- alpha-quartz SiO2, carbon-potassium pair (C_{Si}–K_{i}), charge 0, spin 1/2, about C1 symmetry, nucleus: Si with 4 O at 1.60 to 1.64 Å, 2.67 Å from the atom with the most spin: PBEsol on HSE06 geometries (remark: the isotropic part lacks core polarization) isotropic ²⁹Si hyperfine coupling a -15.9 MHz, axial ²⁹Si hyperfine coupling b (A∥ = a + 2b) -2.01 MHz
- isolated neutral Re–Tl diatomic system, zero of energy at infinitely separated atoms, lowest electronic state obtained: scalar-relativistic Hartree-Fock (remark: not checked against measurements) interaction energy (1 Å apart) 349.9 eV, interaction energy (1.1 Å apart) 224.7 eV
- gaseous AsH(OiPr)2, name: diisopropoxyarsine: binary-encounter-Bethe (BEB) theory on Hartree-Fock orbitals with an ωB97M-V threshold (remark: not checked against measurements) total electron-impact ionization cross section at 10 eV 0.0788 Å², total electron-impact ionization cross section at 12 eV 0.448 Å², total electron-impact ionization cross section at 15 eV 1.95 Å², total electron-impact ionization cross section at 20 eV 6.54 Å², total electron-impact ionization cross section at 30 eV 13.8 Å², total electron-impact ionization cross section at 50 eV 20.3 Å²
- cubic Nb [Im-3m, #229], pair of hydrogen and nitrogen interstitials, 108-site cell, d(H–N) = 3.38 Å, 1 host neighbor in common, CN(H–Nb) = 4, CN(N–Nb) = 6: PBEsol on rescaled r²SCAN geometries (remark: not checked against measurements; the interaction reaches far, so further shells and periodic images may matter) binding energy (positive if they attract) 0.019 eV
- hexagonal Ru [P63/mmc, #194], I randomly substituted for Ru, c = 6.2/100 per lattice site: LDA on PBEsol geometries density of states at the Fermi level 0.88 states/(eV atom)
- gas-phase proton-transfer reaction SiCl(CH3)3 + PH3 → CH3Si(CH3)2PH2 + HCl: transition-state theory with Eckart tunneling on ωB97M-V//ωB97X-D3(BJ) (remark: this method missed its lab check on rates) log10 of the rate constant in cm³ molecule⁻¹ s⁻¹ (100 °C, high-pressure limit) -35.9, log10 of the rate constant in cm³ molecule⁻¹ s⁻¹ (200 °C, high-pressure limit) -31.1, log10 of the rate constant in cm³ molecule⁻¹ s⁻¹ (300 °C, high-pressure limit) -27.9, log10 of the rate constant in cm³ molecule⁻¹ s⁻¹ (400 °C, high-pressure limit) -25.6
- O-adsorbed Au(111) (θ = 6.9 O/nm², initially adsorbate-free surface), 0.87 nm² surface cell: r²SCAN+rVV10 (remark: a rebuilt layer, which a real surface needn't reach) mean Bader charge before the modification (lifted surface Au bonded to 4 O of the added atoms) -0.03 e, mean Bader charge after the modification (lifted surface Au bonded to 4 O of the added atoms) 1.19 e, mean length of the intact back bonds to Au before the modification (lifted surface Au bonded to 4 O of the added atoms) 2.899 Å, mean length of the intact back bonds to Au after the modification (lifted surface Au bonded to 4 O of the added atoms) 3.194 Å
- Me-amd* + SiI2* formation from SiI2N(C(CH3)(NCH3))(CH3)* on (110)-oriented, Co/Si-terminated CoSi2, Me-amd: N,N'-dimethylacetamidinate: harmonic transition-state theory on RPBE//rev-vdW-DF2 log10 of the forward rate constant in s⁻¹ (200 °C) 7.3, log10 of the forward rate constant in s⁻¹ (300 °C) 8.2, log10 of the forward rate constant in s⁻¹ (400 °C) 8.9
- fluorinated α-Al2O3 (0001) surface with an F coverage of 15.3 nm⁻², ligand transfer F* + Ga(NMe2)3 → NMe2* + GaF(NMe2)2, which hands NMe2 to a top Al atom (originally bonded to 3 O and 3 F), 1.37 nm² surface cell: r²SCAN+rVV10 (remark: this method missed its lab check on barriers; a surface atom is also pulled from its site; no saddle was found; the product has a lower form) activation barrier (from the adsorbed state) 3.47 eV, overall barrier (largest rise from any state to a later one, desorption included) 3.47 eV
- wurtzite GaN [P63mc, #186], phosphorus-vacancy pair (P_{N}–V_{Ga}), spin state with total moment 1 μB for defect charge -2 and 0 μB for defect charge -3: HISS (remark: the same atoms are lower as another defect; such barriers missed their lab check, and real ones can be far lower) classical capture barrier from the configuration-coordinate curves (electron capture at charge -2) 0.04 eV, Marcus capture barrier (electron capture at charge -2) 0.05 eV
- amorphous indium gallium zinc oxide with an atomic ratio of In:Ga:Zn = 2:1:3, O atom (bonded to 1 In, 1 Ga and 1 Zn; 2.93 Å from the defect) at interstitial H (charge -1; as a hydroxyl; nearest metals Zn at 2.5 Å, Zn at 2.6 Å, In at 2.8 Å, Ga at 3.0 Å and In at 3.2 Å): HSE06 on r²SCAN geometries (remark: such values missed their lab check; a learned potential made the glass; it may ionize in a larger cell; metals trap two of the electrons, and in HSE06 such forms are almost never as stable as charge +1; includes a lasting rearrangement of the glass) quadrupole coupling C_Q of ¹⁷O 4.97 MHz
- 3C-SiC, gold substituting for silicon, 3C polytype, charge -1, spin 1, about C3v symmetry, nucleus: Si with 4 C at 1.82 to 1.90 Å, 3.06 Å from the atom with the most spin, mean of 3 alike: r²SCAN on HSE06 geometries (remark: the ground state is unsure) net spin on the atom (in its Voronoi cell) 0.012 electrons